With r²SCAN, we obtain for TbAgSe2 (I41md) an average Bader charge of Ag of 0.39 e, an average Bader charge of Tb of 1.91 e and an average Bader charge of Se of -1.15 e.
With r²SCAN, we obtain for monoclinic Zn3Sr2F10 (C2/m) a distance to the convex hull of 36 meV per atom, an E_coh of 4.33 eV atom⁻¹ and a D_calc of 4.93 g/cc.